TaV5 in P-3m1 by DFT (r2SCAN) => density ρ 8.522 g/cc, mean distance to the closest neighbouring atom 2.581 Å, unit-cell edge length a 4.302 Å, c-axis lattice parameter 5.297 Å, Ta-site bond length averaged over the 8 nearest neighbours 2.659 Å
AlF₂Br in C2/m, monoclinic by TPSSh => computed lowest direct bandgap 5.702 eV
ScBi₂Se₄ in R-3m, rhombohedral by r2SCAN+rVV10 => density of electronic states g(E) within roughly 0.2 eV on either side of the Fermi level 0.436 states/eV per atom
La4Ti3O12 in R-3, -3% biaxial strain in the (11-20) plane, other dimensions held by DFT (r2SCAN) => me* 1.31 m_e
Ag2ZnSiS4 in Pc, +0.5% uniaxial strain along [001] by hybrid DFT (HSE06) => computed lowest direct bandgap 3.075 eV, hole effective mass mh* harmonically averaged over directions 0.870 m_e, total energy per atom referenced to zero strain 0.072 meV per atom, applied uniaxial stress (σ > 0 for tension) 0.268 GPa; vs observed: unstrained Ag2ZnSiS4 (monoclinic, Pc): band gap 3.28 eV (direct)
KSnP in P63mc by PET-MAD-S 1.6 (machine-learned potential) => softest optical mode frequency at q = 0 (negative if unstable) 42.58 1/cm
Ru₂PO₅ in I4₁/amd, tetragonal by DFT (r2SCAN) => mean atomic volume 11.4 Å³/atom
Ti₂VSSe₅ in P3m1, trigonal by MS2 => density of electronic states g(E) within roughly 0.2 eV on either side of the Fermi level 0.335 states/eV per atom, DOS spin polarization near EF 50.02 %, largest on-site spin moment 1.343 μB
strontium metaborate (SrB₂O₄) in Cccm, orthorhombic by DFT-PBEsol => hole effective mass mh* harmonically averaged over directions 2.196 m_e, Voigt–Reuss–Hill shear modulus 56.14 GPa, Young's modulus (Voigt–Reuss–Hill average) 142.2 GPa, median energy of optical excitations 13.12 eV, Poisson's ratio from the Hill-averaged bulk and shear moduli 0.267
MnAu₆Zn in C2/m, monoclinic by MACE-MPA-0 (machine-learned potential) => formation enthalpy -0.11 eV atom⁻¹
Nb₂Sn₃S₁₀ in C2/m, monoclinic, +1.5% shear strain between [010] and [100] by rVV10 => me* 1.43 m_e
Ca2SnO4 in Pbam, +3% biaxial strain in the (010) plane by hybrid DFT (HSE06) => longest O bond length in the first coordination shell 2.517 Å, εzz (z normal to the (010) plane) -2.799 %
LaCdIn2Al4 in P4/mmm, +3% uniaxial strain along [110] by SevenNet-0 (machine-learned potential) => mean atomic volume 23.7 Å³/atom
Ca₃Cu₂Cd₂P₄ in P-3m1, trigonal, on the lattice of Ca3Cu2Zn2P4 by hybrid DFT (HSE06) => computed lowest direct bandgap 1.369 eV
TaCo4Al5 in P4/mmm, +1% biaxial strain in the (001) plane, other dimensions held by hybrid DFT (HSE06) => computed Eg 0.00 eV
TlGeBiI₆ in P312, trigonal by vdW-DF3-opt2 => computed Eg 1.81 eV